Calculated properties

PBEsol ΔSCF on r2SCAN+rVV10 geometries predicts that a Si atom (in ClH2Si; bonded to 2 H and Cl, and to N of the surface) of reacted SiH2Cl2 (split into ClH2Si (on N) and Cl (on Si)) on bare (101̄0) face of beta-Si₃N₄ (surface concentration Γ = 0.76 nm⁻²) (remark: not checked against measurements; other products may be lower) has a core-level Si 2p3/2 binding-energy shift (relative to Si bonded to 2 H and 2 Cl in gaseous SiH2Cl2) of -1.64 eV. PBEsol ΔSCF on r2SCAN+rVV10 geometries predicts that a Si atom (bonded to N and 3 C) of intact adsorbed SiMe3(NMe2) on bare Pd(111) slab (surface concentration Γ = 0.95 nm⁻²) (remark: not checked against measurements) has a core-level Si 2p3/2 binding-energy shift (relative to Si bonded to N and 3 C in gaseous SiMe3(NMe2), after adding the adsorbate-free surface's work function) of 0.08 eV. r2SCAN ΔSCF on r2SCAN+rVV10 geometries predicts that a Si atom (in C8H21N2Si; bonded to H and 2 N, and to Si of the surface) of reacted SiH2(NHtBu)2 (split into C8H21N2Si (on Si) and H (on Si)) on p(2×2) asymmetric-dimer reconstruction of clean Si(100) (surface concentration Γ = 0.42 nm⁻²) (remark: not checked against measurements; other products may be lower) has a core-level Si 2p3/2 binding-energy shift (relative to Si bonded to 2 H and 2 N in gaseous SiH2(NHtBu)2) of -0.06 eV, an initial-state part of the Si 2p3/2 shift (relative to Si bonded to 2 H and 2 N in gaseous SiH2(NHtBu)2) of 2.15 eV and a final-state (screening) part of the Si 2p3/2 shift (relative to Si bonded to 2 H and 2 N in gaseous SiH2(NHtBu)2) of -2.21 eV. r2SCAN ΔSCF on r2SCAN+rVV10 geometries gives a Si atom (in C6H18SbSi2Sn; bonded to 3 C and Sb; one of 2 alike) of the adsorbed product of the step O-SnCl* + Sb(SiMe3)3 → O-Sn(Sb(SiMe3)2)* + SiMe3Cl (earlier: SnCl2 binds at O-H and loses Cl as HCl) on α-cristobalite SiO₂(101) with 4.9 Q³ silanols/nm² (surface concentration Γ = 0.61 nm⁻²) (remark: not checked against measurements; the product may have lower forms; less sure, as electrons probably drifted into a level that the hole pulls down) a core-level Si 2p3/2 binding-energy shift (relative to Si bonded to 3 C and Sb in gaseous Sb(SiMe3)3) of -0.19 eV and a final-state (screening) part of the Si 2p3/2 shift (relative to Si bonded to 3 C and Sb in gaseous Sb(SiMe3)3) of -0.52 eV. PBEsol ΔSCF on r2SCAN+rVV10 geometries gives a Si atom (in ClH2Si; bonded to 2 H and Cl, and to As of the surface) of reacted SiH2Cl2 (split into ClH2Si (on As) and Cl (on Ga)) on bare In0.5Ga0.5As(110) (coverage 0.69 per nm²) (remark: not checked against measurements; the alloy is an ordered stand-in; other products may be lower) a core-level Si 2p3/2 binding-energy shift (relative to Si bonded to 2 H and 2 Cl in gaseous SiH2Cl2) of -2.59 eV. PBEsol ΔSCF on r2SCAN+rVV10 geometries gives a Si atom (in C4H13N2Si; bonded to H and 2 N, and to O of the surface) of the adsorbed product of the step O-H* + SiH(NMe2)3 → O-SiH(NMe2)2* + HNMe2 on hydroxyl-terminated bixbyite In₂O₃(111) with 3.4 bridging OH groups per square nanometer (surface concentration Γ = 0.56 nm⁻²) (remark: not checked against measurements; the product may have lower forms) a core-level Si 2p3/2 binding-energy shift (relative to Si bonded to H and 3 N in gaseous SiH(NMe2)3) of -0.51 eV. r2SCAN ΔSCF on r2SCAN+rVV10 geometries predicts that a Si atom (in Cl3Si; bonded to 3 Cl, and to N of the surface) of the adsorbed product of the step Si2Cl6 → SiCl3* + SiCl3* (SiCl3 = trichlorosilyl) on bare AlN (101̄0) substrate (surface concentration Γ = 1.08 nm⁻²) (remark: not checked against measurements; the product may have lower forms) has a core-level Si 2p3/2 binding-energy shift (relative to Si bonded to 3 Cl and Si in gaseous Si2Cl6) of -0.83 eV, an initial-state part of the Si 2p3/2 shift (relative to Si bonded to 3 Cl and Si in gaseous Si2Cl6) of 0.19 eV and a final-state (screening) part of the Si 2p3/2 shift (relative to Si bonded to 3 Cl and Si in gaseous Si2Cl6) of -1.02 eV. HSE06 ΔSCF on r2SCAN+rVV10 geometries predicts that a Si atom (in C2H6ClSi; bonded to 2 C and Cl, and to C of the surface) of reacted SiMe3Cl (split into C2H6ClSi (on C and Si) and CH3 (on Si)) on unterminated 4H-SiC(112̄0) surface (surface concentration Γ = 0.93 nm⁻²) (remark: not checked against measurements; other products may be lower) has a core-level Si 2p3/2 binding-energy shift (relative to Si bonded to 3 C and Cl in gaseous SiMe3Cl) of 0.18 eV.